r2SCAN+rVV10 predicts that Fr₅H₆K (C2/m, monoclinic) has a potassium 3p occupation number per atom of 6.0, a centre of gravity of the occupied K 3p states with respect to the top of the valence band of -13.57 eV, a hydrogen 1s occupation number per atom of 1.6 and a centre of gravity of the occupied H 1s states with respect to the top of the valence band of -0.74 eV.